(0001)-oriented corundum-type indium sesquioxide surface, 4.9 Å thick film | r2SCAN | average nearest-neighbor distance ⟨d_NN⟩: 2.031 Å | film thickness measured between the outermost atomic centers: 3.182 Å | shortest interatomic distance: 1.998 Å